Calculated properties

Task: estimate the r²SCAN result for the (110) surface of ordered InSe0.5S0.5 (space group Pmn2_1) (11.4 Å film).
Answer: specific surface energy 0.6 J m⁻²

Q: What does r²SCAN give for IrCo4Pt (space group P-3m1)?
A: The minimum optical phonon frequency ω_min at the Γ point (imaginary modes negative) is 50.30 1/cm.

Q: What does LDA give for a neutral H interstitial in GaAlBi2 (space group R3m) (28-atom cell, from the pure elements) (remark: doubtful: it includes the strain energy of another functional's geometry)?
A: The formation energy is 0.7 eV.

Task: estimate the HSE06 result for the (100) surface of ordered Sn1.5Ge2.5C (space group Imm2) (7.7 Å film) (remark: doubtful).
Answer: E_vac − EF 4.5 eV

Task: estimate the HSE06+D3(BJ) result for the point defect Bi_Ta in 3R-tantalum(IV) selenide (space group R3m) (11.1% Bi).
Answer: D(E) averaged from about 0.4 eV below to about 0.4 eV above EF 0.356 states/eV per atom

Q: What does r²SCAN give for the point defect In_Zn (6-fold site) in ScZn2 (space group P6_3/mmc) (1 in 24)?
A: The energy of substitution is 0.1 eV.

Task: estimate the PBEsol result for the neutral point defect v_N (next to 2 V and 4 W) in VW3N4 (space group Pmm2) (32-atom cell, from the pure elements).
Answer: formation energy 1.2 eV

Q: What does r²SCAN give for the (100) surface of Y4SiGeS2 (space group I-4m2) (5.6 Å film)?
A: The E_vac − EF is 3.5 eV.

Q: What does HSE06 give for the neutral point defect Ir_B in IrCuB (space group Fdd2) (24-atom cell)?
A: The D(E) averaged from about 0.4 eV below to about 0.4 eV above EF is 0.283 states/eV per atom.

Task: estimate the r²SCAN result for the point defect Co_Ni in Li2NiO6I (space group R3) (1 in 4).
Answer: a-axis length 5.019 Å, unit cell dimension c 13.23 Å, average nearest-neighbor distance at the 6-coordinate dopant site 1.969 Å and volumetric strain based on volume per atom 1.610 %

Task: estimate the HSE06 result for the (110) surface of rock-salt americium monophosphide (10.0 Å film).
Answer: magnetization M 3.0 μB per atom

Task: estimate the r²SCAN+D3(BJ)-ATM result for the (110) surface of VNbO4 (space group C2/m) (7.3 Å film) (remark: doubtful: it includes the strain energy of another functional's geometry).
Answer: specific surface energy 0.9 J m⁻²

Task: estimate the r²SCAN+D3(BJ) result for NbSn2S6 (space group C2/m).
Answer: mean interatomic distance between sulfur and its 3 nearest neighbouring atoms 2.545 Å

Task: estimate the LDA (VWN) result for a (100)-oriented film of NbPt (about 9 Å thick, with V for the outermost Nb).
Answer: D(E) averaged from about 0.2 eV below to about 0.2 eV above EF 1.201 states/eV per atom, spin polarisation near the Fermi level -8.65 % and maximum spin magnetic moment on a single atom 0.270 μB

Q: What does r²SCAN give for the (100) surface of FeRh2Pt (space group I-4m2) (7.6 Å film)?
A: The specific surface energy is 2.4 J m⁻².

Q: What does r²SCAN give for Ru2IrNiAl4 (space group R-3m)?
A: The D(E) averaged from about 0.4 eV below to about 0.4 eV above EF is 0.184 states/eV per atom.